Simulation summary

With rev-vdW-DF2, we obtain for SiH₃SiH₂ on Mo(110) with 8.0 preadsorbed O atoms per nm² (cell cross-section 1.12 nm^2) (remark: the layer rearranges into a higher form than its reference, and a lower one may exist; an adsorbate has partly split) a minimum adsorbate–surface Si–Mo distance of 2.52 Å, a minimum adsorbate–surface H–Mo distance of 1.85 Å, a maximum Si-H bond length within the adsorbate of 1.71 Å and an internal Si-Si bond length of the adsorbate of 2.74 Å.